Ga2S5Si [#122] by r²SCAN+rVV10 -> enthalpy of formation -0.77 eV per atom
cobalt palladium germanide (CoPdGe2) [#11] by r2SCAN meta-GGA -> mass density 8.89 g/cm3, atomisation energy per atom 4.39 eV per atom, DOS at EF 0.261 per eV per atom
Sr3PtN2S2 [Pm] by r2SCAN meta-GGA -> atomic volume 24.9 Å^3/atom
sodium gallium hydride (NaGaH4) [#141] by r²SCANh -> total magnetic moment per atom 0.00 Bohr magnetons per atom
molybdenum gallium boride (Mo2GaB2) [#65] by r2SCAN meta-GGA -> bulk modulus B0 250 GPa
erbium lutetium carbide (Er2LuC2) [#141] by r2SCAN meta-GGA (remark: 4f moments left out) -> total magnetic moment per atom 0.00 Bohr magnetons per atom
Cs4Al4Si19 [R3c] by LAK -> atomic volume 22.6 Å^3/atom
BCTi2 [#12] by r2SCAN meta-GGA -> atomic volume 10.7 Å^3/atom
iron antimonide (Fe3Sb2) [#187] by r²SCAN+rVV10 -> mass density 8.19 g/cm3, decomposition energy (negative if stable) 173 meV/atom, atomisation energy per atom 3.90 eV per atom, DOS at EF 0.53 per eV per atom
CaI4Li4Se [#156] by HSE06 hybrid DFT -> calculated smallest direct gap 4.63 eV, calculated band gap in the presence of spin-orbit coupling 4.13 eV
NiPd2 [P4/mmm] by r2SCAN meta-GGA -> total magnetic moment per atom 0.52 Bohr magnetons per atom
MgSi [P21/m] by the learned potential PET-MAD, at its own relaxed structure and not DFT's -> volume after relaxation with a machine learning potential 18.61 Å^3/atom, MLFF-predicted E_form after MLFF relaxation -0.040 eV per atom, MLIP energy above competing phases (MLIP-relaxed structures) 116 meV/atom